First-principles data

Sr2Pb [P-62m] by HSE06 with spin-orbit coupling → E_inv (HSE06, negative for inverted bands) -0.40 eV
Mg₅Bi₄Y₁₅AsSe₁₅ [R3̄m, rhombohedral], (011̄2)-oriented surface by r²SCAN+rVV10 → work function 3.21 eV
Mg3Pd6Sn [P4/mmm] by PBEsol → atomic volume 15.5 Å³/atom
BaAgP [P63/mmc], temperature: 300 by derived from AMSET without the carriers' screening of phonons (r²SCAN's bands fitted to HSE06's, with spin-orbit coupling), and from the phonons' Boltzmann equation (r²SCAN+rVV10) → peak p-type ZT at 600 K with the lattice thermal conductivity scaled from 300 K 0.29